Simulation summary

formula  symmetry  system  functional  remark  result
zinc-blende GeSi  -  Be atom occupying a Si lattice site (Be(Si)), ordered structure, -2 charge state, defect concentration 1×10²⁰ cm⁻³, electron-phonon scattering neglected  r2SCAN + T-matrix and Boltzmann transport  this method missed its lab check on dopants that give free carriers; the change in the bonds probably reaches beyond the atoms calculated; the real, disordered material conducts heat much less well  mean phonon-defect scattering rate from the force-constant change alone (0.5 THz) 0.0035 ns⁻¹; mean phonon-defect scattering rate from the force-constant change alone (1 THz) 0.059 ns⁻¹; mean phonon-defect scattering rate from the force-constant change alone (1.5 THz) 0.34 ns⁻¹; mean phonon-defect scattering rate from the force-constant change alone (2 THz) 1.5 ns⁻¹; mean phonon-defect scattering rate from the force-constant change alone (3 THz) 16 ns⁻¹; mean phonon-defect scattering rate from the force-constant change alone (4 THz) 15 ns⁻¹
3C-SiC  No. 216  Ge atom occupying a C lattice site (Ge(C)), q = +2, S = 2/2, without phonon–carrier scattering, n_def = 1×10²⁰ cm⁻³  PBEsol (partly with r2SCAN force constants) + T-matrix and Boltzmann transport  the same calculation in r2SCAN missed its lab check on dopants that give free carriers; the defect's scattering is probably a little low; leaves out scattering by the defect's spin or reorientation; rough, as its electronic state depends on the k-points  mean phonon-defect scattering rate from the force-constant change alone (2 THz) 0.38 ns⁻¹; mean phonon-defect scattering rate from the force-constant change alone (3 THz) 2.2 ns⁻¹; mean phonon-defect scattering rate from the force-constant change alone (4 THz) 8.7 ns⁻¹; mean phonon-defect scattering rate from the force-constant change alone (6 THz) 100 ns⁻¹; mean phonon-defect scattering rate from the force-constant change alone (8 THz) 210 ns⁻¹; mean phonon-defect scattering rate from the force-constant change alone (12 THz) 110 ns⁻¹
zinc-blende InAs  -  Li atom occupying an In lattice site (Li(In)), N_defect = 1e20 cm^-3, charge state -2, free-carrier scattering omitted  PBEsol (partly with r2SCAN force constants) + T-matrix and Boltzmann transport  the same calculation in r2SCAN missed its lab check on dopants that give free carriers; the defect's scattering is probably a little low; the change in the bonds probably reaches beyond the atoms calculated; the host's gap nearly or wholly closes in this functional  mean phonon-defect scattering rate from the force-constant change alone (0.5 THz) 0.33 ns⁻¹; mean phonon-defect scattering rate from the force-constant change alone (1 THz) 31 ns⁻¹; mean phonon-defect scattering rate from the force-constant change alone (1.5 THz) 51 ns⁻¹; mean phonon-defect scattering rate from the force-constant change alone (2 THz) 48 ns⁻¹
C  Fd-3m  interstitial Li, charge +1, no free-carrier scattering, 1e20 defects/cm³  PBEsol (partly with r2SCAN force constants) + T-matrix and Boltzmann transport  the same calculation in r2SCAN missed its lab check on dopants that give free carriers; from a small supercell, whose images affect the defect strongly  mean phonon-defect scattering rate from the force-constant change alone (4 THz) 0.036 ns⁻¹; mean phonon-defect scattering rate from the force-constant change alone (6 THz) 0.19 ns⁻¹; mean phonon-defect scattering rate from the force-constant change alone (8 THz) 0.63 ns⁻¹; mean phonon-defect scattering rate from the force-constant change alone (12 THz) 3.4 ns⁻¹; mean phonon-defect scattering rate from the force-constant change alone (16 THz) 13 ns⁻¹; mean phonon-defect scattering rate from the force-constant change alone (24 THz) 50 ns⁻¹
zinc-blende AlAs  -  Li atom occupying an Al lattice site (Li(Al)), N_defect = 1e20 cm^-3, charge state -2, free-carrier scattering omitted  PBEsol (partly with r2SCAN force constants) + T-matrix and Boltzmann transport  the same calculation in r2SCAN missed its lab check on dopants that give free carriers; the defect's scattering is probably a little low; the change in the bonds probably reaches beyond the atoms calculated  mean phonon-defect scattering rate from the force-constant change alone (0.5 THz) 0.038 ns⁻¹; mean phonon-defect scattering rate from the force-constant change alone (1 THz) 0.77 ns⁻¹; mean phonon-defect scattering rate from the force-constant change alone (1.5 THz) 8.5 ns⁻¹; mean phonon-defect scattering rate from the force-constant change alone (2 THz) 120 ns⁻¹; mean phonon-defect scattering rate from the force-constant change alone (3 THz) 63 ns⁻¹; mean phonon-defect scattering rate from the force-constant change alone (4 THz) 71 ns⁻¹
wurtzite AlN  -  Co atom occupying an Al lattice site (Co(Al)), q = -1, S = 3/2, without phonon–carrier scattering, n_def = 1×10²⁰ cm⁻³  PBEsol (partly with r2SCAN force constants) + T-matrix and Boltzmann transport  the same calculation in r2SCAN missed its lab check on dopants that give free carriers; the defect's scattering is probably a little low; leaves out scattering by the defect's spin or reorientation  mean phonon-defect scattering rate from the force-constant change alone (2 THz) 0.21 ns⁻¹; mean phonon-defect scattering rate from the force-constant change alone (3 THz) 1.1 ns⁻¹; mean phonon-defect scattering rate from the force-constant change alone (4 THz) 4.0 ns⁻¹; mean phonon-defect scattering rate from the force-constant change alone (6 THz) 87 ns⁻¹; mean phonon-defect scattering rate from the force-constant change alone (8 THz) 83 ns⁻¹; mean phonon-defect scattering rate from the force-constant change alone (12 THz) 68 ns⁻¹
MgO  No. 225  Fe interstitial (Fe(i)), q = +2, S = 4/2, without phonon–carrier scattering, n_def = 1×10²⁰ cm⁻³  HSE06 (partly with r2SCAN force constants) + T-matrix and Boltzmann transport  the same calculation in r2SCAN missed its lab check on dopants that give free carriers; the defect's scattering is probably a little low; leaves out scattering by the defect's spin or reorientation  mean phonon-defect scattering rate from the force-constant change alone (2 THz) 300 ns⁻¹; mean phonon-defect scattering rate from the force-constant change alone (3 THz) 400 ns⁻¹; mean phonon-defect scattering rate from the force-constant change alone (4 THz) 260 ns⁻¹; mean phonon-defect scattering rate from the force-constant change alone (6 THz) 270 ns⁻¹; mean phonon-defect scattering rate from the force-constant change alone (8 THz) 240 ns⁻¹; mean phonon-defect scattering rate from the force-constant change alone (12 THz) 300 ns⁻¹
zinc blende BN  -  boron-site copper, charge -2, defect conc. 1E20 cm-3, w/o free-carrier scattering  r2SCAN + T-matrix and Boltzmann transport  this method missed its lab check on dopants that give free carriers; the defect's scattering is probably a little low  mean phonon-defect scattering rate from the force-constant change alone (3 THz) 0.090 ns⁻¹; mean phonon-defect scattering rate from the force-constant change alone (4 THz) 0.29 ns⁻¹; mean phonon-defect scattering rate from the force-constant change alone (6 THz) 1.7 ns⁻¹; mean phonon-defect scattering rate from the force-constant change alone (8 THz) 7.2 ns⁻¹; mean phonon-defect scattering rate from the force-constant change alone (12 THz) 150 ns⁻¹; mean phonon-defect scattering rate from the force-constant change alone (16 THz) 160 ns⁻¹